## orthorhombic Mn5Ir (No. 38)
SevenNet-0 (machine-learned potential) results
remark: doubtful: it relaxed to a cell whose proportions differ from the given one's by over 8%
lowest optical phonon at the zone centre (negative if imaginary): 54.08 cm⁻¹